First-principles data

## amorphous oxide with a metal composition of In:Ga:Zn = 2:1:3, O atom (bonded to 2 In and 2 Zn; 3.31 Å from the defect) at an O vacancy (charge 0; the missing O was bonded to 3 In and 1 Zn; nearest metals In at 1.9 Å, Zn at 2.3 Å, In at 2.4 Å, In at 2.5 Å and Zn at 2.8 Å)
LAK on r2SCAN geometries results
remark: such values missed their lab check; a learned potential made the glass; it may ionize in a larger cell
¹⁷O NMR quadrupolar coupling parameter C_Q: -2.26 MHz